Computed values

CaBa₃N₂O [P4/mmm, No. 123]; SevenNet-0 (machine-learned potential) (remark: doubtful: the cell is unstable against strain in DFT); G_H 20.51 GPa; aggregate Young's modulus Y (VRH) 54.69 GPa; elastic stiffness coefficient c11 76.91 GPa; elastic stiffness coefficient c12 37.96 GPa; elastic stiffness coefficient c13 42.96 GPa; elastic stiffness coefficient c33 94.14 GPa
wurtzite magnesium telluride, +3% equibiaxial strain in (0001), other strain components zero; LAK; calculated minimum direct band gap 2.857 eV; vs observed: unstrained MgTe (β, wurtzite, P63mc): band gap = 3.49 eV (direct)
In₃CuP₂S₂ [P4̄m2, No. 115]; PET-OMat-S (machine-learned potential); G_H 28.11 GPa; aggregate Young's modulus Y (VRH) 73.08 GPa; elastic stiffness coefficient c11 109.6 GPa; elastic stiffness coefficient c12 27.93 GPa; elastic stiffness coefficient c13 48.68 GPa; elastic stiffness coefficient c33 78.94 GPa
RbMg4P2Bi [P4/mmm]; DFT-PBEsol (remark: without LO-TO splitting); highest optical phonon frequency at Γ 320 cm⁻¹